Computed values

Calculations on Sc-doped wurtzite AlN with Sc on 33.3% of cation sites ((0001) growth plane, -2% biaxial strain, disorder represented by a single quasi-random Al$_{32}$Sc$_{16}$N$_{48}$ supercell) with r2SCAN+rVV10 yield a mean Bader charge of Al of 2.50 e, a mean Bader charge of Sc of 1.87 e and a mean Bader charge of N of -2.29 e.
With r2SCAN+rVV10, we obtain for polar orthorhombic (Pca21) Hf0.5Zr0.5O2 with Al on 6.25% of the cation sites and compensating vacancies on 1.56% of the O sites (clamped to the polar phase's (111) plane at +2% biaxial strain, in its own lowest orientation, one quasi-random Hf15Zr15Al2O63 cell) a mean Bader charge of Al of 2.59 e, a mean Bader charge of Hf of 2.73 e, a mean Bader charge of Zr of 2.69 e and a mean Bader charge of O of -1.37 e.
Calculations on layered hexagonal phase of AlN containing magnesium at 12.5% and hafnium at 12.5% of the cation sites, constrained to stay flat (fully relaxed Al$_{36}$Mg$_6$Hf$_6$N$_{48}$ supercell, one special quasi-random structure) with r2SCAN+rVV10 yield a mean Bader charge of Al of 2.52 e, a mean Bader charge of Hf of 2.35 e, a mean Bader charge of Mg of 1.71 e and a mean Bader charge of N of -2.40 e.
With r2SCAN+rVV10, we obtain for layered hexagonal phase of Al$_{0.67}$Sc$_{0.33}$N with a lutetium cation fraction of 4.17%, constrained to stay flat (fully relaxed Al$_{30}$Sc$_{16}$Lu$_2$N$_{48}$ supercell, one special quasi-random structure) a mean Bader charge of Al of 2.51 e, a mean Bader charge of Sc of 1.88 e, a mean Bader charge of Lu of 1.92 e and a mean Bader charge of N of -2.27 e.
Calculations on rock salt AlN with Y on 16.7% of the cation sites (stress-free, one quasi-random Al40Y8N48 cell) with r2SCAN+rVV10 yield a mean Bader charge of Al of 2.52 e, a mean Bader charge of Y of 1.98 e and a mean Bader charge of N of -2.43 e.
Calculations on layered hexagonal phase of AlN containing magnesium at 8.33% and tantalum at 4.17% of the cation sites, constrained to stay flat (fully relaxed Al$_{42}$Mg$_4$Ta$_2$N$_{48}$ supercell, one special quasi-random structure) with r2SCAN+rVV10 yield a mean Bader charge of Al of 2.52 e, a mean Bader charge of Mg of 1.71 e, a mean Bader charge of Ta of 2.56 e and a mean Bader charge of N of -2.46 e.
With r2SCAN+rVV10, we obtain for wurtzite AlN with Sb on 25% of the cation sites (stress-free, one quasi-random Al36Sb12N48 cell) a mean Bader charge of Al of 2.49 e, a mean Bader charge of Sb of 1.49 e and a mean Bader charge of N of -2.24 e.
Calculations on layered hexagonal phase of Al$_{0.67}$Sc$_{0.33}$N with an yttrium cation fraction of 8.33%, constrained to stay flat (wz (0001) in-plane lattice, ε$_∥$ = 0%, 1 SQS, Al$_{28}$Sc$_{16}$Y$_4$N$_{48}$) with r2SCAN+rVV10 yield a mean Bader charge of Al of 2.51 e, a mean Bader charge of Sc of 1.85 e, a mean Bader charge of Y of 1.92 e and a mean Bader charge of N of -2.24 e.
Calculations on (B, Lu)-codoped w-AlN with B on 16.7% and Lu on 16.7% of cation sites (fully relaxed Al$_{32}$B$_8$Lu$_8$N$_{48}$ supercell, one special quasi-random structure) with r2SCAN+rVV10 yield a mean Bader charge of Al of 2.49 e, a mean Bader charge of B of 2.23 e, a mean Bader charge of Lu of 1.93 e and a mean Bader charge of N of -2.35 e.
With r2SCAN+rVV10, we obtain for In-doped wurtzite AlN with In on 16.7% of cation sites ((0001) growth plane, 0% biaxial strain, disorder represented by a single quasi-random Al$_{40}$In$_8$N$_{48}$ supercell) a mean Bader charge of Al of 2.50 e, a mean Bader charge of In of 1.55 e and a mean Bader charge of N of -2.34 e.
With r2SCAN+rVV10, we obtain for Ca-doped zincblende Al$_{0.67}$Sc$_{0.33}$N (18.8% cation substitution) with charge-compensating vacancies on 6.25% of the N sites (fully relaxed Al$_{23}$Sc$_{16}$Ca$_9$N$_{45}$ supercell, one special quasi-random structure) a mean Bader charge of Al of 2.46 e, a mean Bader charge of Sc of 1.84 e, a mean Bader charge of Ca of 1.42 e and a mean Bader charge of N of -2.19 e.
Calculations on a random zinc-blende Ga0.5Al0.5As alloy with r2SCAN meta-GGA yield a mean Bader charge of Al of 2.10 e, a mean Bader charge of Ga of 0.78 e and a mean Bader charge of As of -1.44 e.
Calculations on layered hexagonal phase of AlN with a scandium cation fraction of 29.2%, constrained to stay flat (fully relaxed Al$_{34}$Sc$_{14}$N$_{48}$ supercell, one special quasi-random structure) with r2SCAN+rVV10 yield a mean Bader charge of Al of 2.51 e, a mean Bader charge of Sc of 1.88 e and a mean Bader charge of N of -2.33 e.
With r2SCAN+rVV10, we obtain for layered hexagonal phase of AlN with a lanthanum cation fraction of 16.7%, constrained to stay flat (wz (0001) in-plane lattice, ε$_∥$ = -2%, 1 SQS, Al$_{40}$La$_8$N$_{48}$) a mean Bader charge of Al of 2.48 e, a mean Bader charge of La of 1.82 e and a mean Bader charge of N of -2.37 e.
With r2SCAN+rVV10, we obtain for wurtzite Al0.75Sc0.25N with La on 2.08% of the cation sites (stress-free, one quasi-random Al35Sc12LaN48 cell) a mean Bader charge of Al of 2.49 e, a mean Bader charge of Sc of 1.88 e, a mean Bader charge of La of 1.78 e and a mean Bader charge of N of -2.33 e.
With r2SCAN+rVV10, we obtain for layered hexagonal phase of AlN with a boron cation fraction of 4.17%, constrained to stay flat (wz (0001) in-plane lattice, ε$_∥$ = 0%, 1 SQS, Al$_{46}$B$_2$N$_{48}$) a mean Bader charge of Al of 2.53 e, a mean Bader charge of B of 2.31 e and a mean Bader charge of N of -2.52 e.